Computed values

Calculations on the elementary step NH₂NH* + * → NH₂N* + H* on Rh(211) with harmonic transition-state theory on r²SCAN+rVV10//rev-vdW-DF2 (remark: the same calculation in rev-vdW-DF2 missed its lab check on barriers; the slab's lower magnetic state isn't used) yield a log10 of the forward rate coefficient in s⁻¹ at 200 °C of 4.1, a log10 of the forward rate coefficient in s⁻¹ at 300 °C of 6.0, a log10 of the forward rate coefficient in s⁻¹ at 400 °C of 7.4 and a 300 °C reverse rate constant per site at unit coverages, log10(k/s⁻¹) of 3.4.
With LDA, we obtain for Mg-substituted wurtzite ZnO (66.7% cation-site substitution) ((0001) film, -1% biaxial strain, one Mg₃₂Zn₁₆O₄₈ SQS) (remark: not checked against measurements) a clamped static relative permittivity perpendicular to the c axis of 6.30 and an ε33^S (static) of 7.25.
Calculations on substitutional N on the O site in amorphous In-Ga-O (In:Ga = 1:1) with r2SCAN (remark: a learned potential made the glass; not checked against measurements, and a related check on crystals missed) yield a standard deviation among sites of the thermodynamic charge transition level (+1/-1) of 0.34 eV and a site-to-site spread (1σ) in the (+1/-1) defect level position above Ev of 0.35 eV.
Calculations on gaseous GaMe2(NMe3) (name: dimethyl(trimethylamine)gallium) with ωB97X-D3(BJ) yield a vibrational zero-point energy of 5.313 eV.